Computed values

Zr3NO in R-3, v_{N}⁰ defect, relative to the pure elements, supercell of 30 atoms / DFT-LDA (remark: doubtful: it includes the strain energy of another functional's geometry) / formation energy: 4.42 eV
Lu8O8H5F3 in R3m / r²SCAN / electron effective mass: 1.96 m_e
Al4Si2SeS in I-4 / HSE / theoretical band gap: 1.68 eV
GaAl2PSb2 in Cm / LMBJ / theoretical widest gap near the Fermi level: 1.292 eV / theoretical gap between filled and empty levels: 1.292 eV
titanite-type CaGe2O5 in C2/c, vanadium-for-germanium substitution (6-fold site), 1/8 substitution / GGA-PBEsol (remark: doubtful) / theoretical widest gap near the Fermi level: 2.010 eV
Sc-Ir-Co-In compound ScIrCoIn in F-43m / HSE / density of states within about 0.4 eV of the Fermi level: 0.225 states/eV per atom
Mg-Pd-Ag-Au compound Mg2Pd5Ag2Au3 in C2/m / r²SCAN / formation energy: -0.37 eV/atom
Co-Zn-Al compound Co4ZnAl5 in P4/mmm, (1 1 0) surface plane, film 4.0 angstroms in thickness / r²SCAN / surface energy: 2.10 J/m2
alpha-KLuW2O8, K_{i}⁰ defect, relative to the pure elements, supercell of 24 atoms / GGA-PBEsol / formation energy: 2.07 eV
strontium copper oxide (Sr2Cu3O5) in Cmmm, Lu_{Sr} defect, 1/8 substitution / GGA-PBEsol / substitution energy: -1.84 eV
Al8As3PSb4 in R-3m / HSE / theoretical band gap: 0.00 eV
Mg3Zr2TaZn3Sn3 in P-1 / HSE / volume: 19.1 Å³/atom
barium strontium tantalum oxide (Ba3SrTa2O9) in P-3m1, C_{O} defect (6-fold site), 3.7% C doping / HSE (remark: doubtful: differences from other cells or methods may come from unequal k-meshes, smearings or other settings) / largest spin moment on one atom: 1.208 μB
Sr6S5Se in C2/m / HSE / volume: 28.1 Å³/atom
scandium vanadium boride (ScVB4), slab cut parallel to the (11-20) plane, thickness of about 8 Å, with substitution of the outermost Sc by Y / HSE / theoretical band gap: 0.00 eV
TaNbAs4 in P1 / PBEsol+DMFT / largest lasting moment of a d shell in the paramagnet: 0.049 μB / largest instantaneous moment of a d shell: 1.709 μB / mass enhancement of the quasiparticles: 1.030